Simulation summary

* amorphous HfO2 with 6.7×10¹⁴ F atoms/cm², ligand transfer F* + AlCl(CH3)2 → CH3* + AlFCl(CH3), which hands CH3 to a top Hf atom (originally bonded to 5 F and 1 O), cell area 1.19 nm²: HSE06-D3(BJ)//r2SCAN+rVV10 (remark: not checked against measurements; one patch of a glass that a learned potential made; the surface is metastable, as it has a lower form) adsorption energy before reaction (negative if bound) -2.06 eV, reaction energy (from the separated reactants to the separated products) 0.32 eV, reaction energy (from the separated reactants to the adsorbed products, before desorption) -1.43 eV, desorption energy of the gaseous product 1.75 eV
* α-cristobalite SiO2(101) with 4.9 Q3 silanols (single Si-OH) per nm², reaction O-SiH(NMe2)2* + H → O-Si(NMe2)2* + H2 (hydrogen abstraction by a radical; following O-H* + SiH(NMe2)3 → O-SiH(NMe2)2* + HNMe2; the grafted Si is bonded to one O of the surface), surface supercell of 1.63 nm²: ωB97M-V//r2SCAN+rVV10 (remark: not checked against measurements) adsorption energy before reaction (negative if bound) 0.15 eV, reaction energy (from the separated reactants to the separated products) -0.32 eV, reaction energy (from the separated reactants to the adsorbed products, before desorption) -0.36 eV, desorption energy of the gaseous product 0.04 eV
* 4H-SiC(0001), with one OH on each top Si atom, reaction O-H* + Hf(NMe2)4 → O-Hf(NMe2)3* + HNMe2 (first ligand exchange), surface supercell of 0.98 nm²: ωB97M-V//r2SCAN+rVV10 (remark: not checked against measurements; on the hexagonally stacked one of this polytype's two terraces) adsorption energy before reaction (negative if bound) -0.92 eV, reaction energy (from the separated reactants to the separated products, at the best site found) -2.19 eV
* I/Si(100)-(2×1) with I-Si-Si-I dimers, etch step (*Si)2(*SiI)SiI + I2(g) → (*Si)(*SiI)SiI2 + *SiI (I2 breaking the Si-Si back bond), in-plane cell area of 1.18 nm²: r2SCAN+rVV10 (remark: not checked against measurements; includes the strain of a crowded layer) adsorption energy before reaction (negative if bound) -0.32 eV
* Si3N4(0001) (β phase) covered by NH2 at 6.0 per nm² and NH at 6.0 per nm², etch step (*N)SiF3 + HCOOH(g) → *NH + SiF3(OCHO)(g) (HCOOH breaking the last Si-N back bond; once the site has reacted with 2 HF), cell area 1.50 nm²: ωB97M-V//r2SCAN+rVV10 with a CCSD(T) cluster correction (remark: not checked against measurements) adsorption energy before reaction (negative if bound) -0.67 eV, reaction energy (from the separated reactants to the separated products) -0.09 eV, reaction energy (from the separated reactants to the adsorbed products, before desorption) -0.74 eV, desorption energy of the gaseous product 0.65 eV
* ZrF4 (β polymorph), (100) surface, ligand transfer F* + SiHCl(CH3)2 → Cl* + SiHF(CH3)2, which hands Cl to a top Zr atom (originally bonded to 6 F), cell area 1.54 nm²: HSE06-D3(BJ)//r2SCAN+rVV10 (remark: not checked against measurements) adsorption energy before reaction (negative if bound) -0.90 eV, reaction energy (from the separated reactants to the separated products) -0.12 eV, reaction energy (from the separated reactants to the adsorbed products, before desorption) -0.93 eV, desorption energy of the gaseous product 0.80 eV
* AlN (0001) growth surface, 2×2, with N adatoms and H surface coverage, reaction In(CH3)3(g) + H* → In(CH3)2* + CH4(g) (exchange with a surface group; the molecule's C atom bonds to the surface group's H atom, and the rest of the molecule stays on the surface) at a surface N adatom, surface supercell of 1.00 nm²: ωB97M-V//r2SCAN+rVV10 (remark: not checked against measurements) adsorption energy before reaction (negative if bound) -1.08 eV, reaction energy (from the separated reactants to the separated products) -0.91 eV, reaction energy (from the separated reactants to the adsorbed products, before desorption) -1.08 eV, desorption energy of the gaseous product 0.17 eV
* Ru(0001), with a quarter layer of O in hcp hollows (2×2), etch step HF(g) → F (on 1 Ru) + H (on 1 O) (HF splitting its H-F bond, starting over Ru and O), cell area 1.01 nm²: RPBE//r2SCAN+rVV10 (remark: not checked against measurements) adsorption energy before reaction (negative if bound) -0.03 eV, reaction energy (from the separated reactants to the product) 0.09 eV
* Ge(100)-(2×1), with one OH and one H on each dimer, and every OH on the same side of the row, reaction O-H* + ZrCl4 → O-ZrCl3* + HCl (first ligand exchange), 1.28 nm² cell: ωB97M-V//r2SCAN+rVV10 (remark: not checked against measurements) adsorption energy before reaction (negative if bound) -1.84 eV, reaction energy (from the separated reactants to the separated products) -0.89 eV, reaction energy (from the separated reactants to the adsorbed products, before desorption) -0.97 eV, desorption energy of the gaseous product 0.09 eV
* clean (-111)-oriented slab of monoclinic ZrO2, ligand transfer O* + Hacac → O-H* + acac*, which hands acac to a top Zr atom (originally bonded to 6 O), cell area 1.33 nm²: HSE06-D3(BJ)//r2SCAN+rVV10 (remark: not checked against measurements) adsorption energy before reaction (negative if bound) -1.68 eV, reaction energy (from the separated reactants to the product) -2.50 eV, reaction energy (from the separated reactants to the product, in the surface's lowest form found) -2.64 eV
* clean silicon (001) 2×1 surface with one tin atom in the nearest like top-layer site not bonded to the site, reaction GeH4(g) → GeH3* + H* (dissociative adsorption) at the two atoms of one dimer (bare Si and bare Si), surface supercell of 2.36 nm²: HSE06-D3(BJ)//r2SCAN+rVV10 (remark: not checked against measurements) adsorption energy before reaction (negative if bound) -0.51 eV, reaction energy (from the separated reactants to the product) -2.41 eV
* Cl-covered Si(001)-2×1, reaction GeCl2(g) + Cl* → GeCl3* (insertion in a surface bond) at a surface Ge atom next to Ge, 2.36 nm² cell: r2SCAN+rVV10 (remark: not checked against measurements) adsorption energy before reaction (negative if bound) -0.39 eV, reaction energy (from the separated reactants to the product) -0.73 eV
* bare GaN(10-10) with an in-plane strain of +3.0%, reaction NH3(g) → NH2* + H* (dissociative adsorption; NH2 goes to the Ga atom and H to the N atom) at two bonded surface atoms (bare Ga and bare N), surface supercell of 1.40 nm²: HSE06-D3(BJ)//r2SCAN+rVV10 (remark: not checked against measurements) adsorption energy before reaction (negative if bound) -1.54 eV, reaction energy (from the separated reactants to the product) -1.97 eV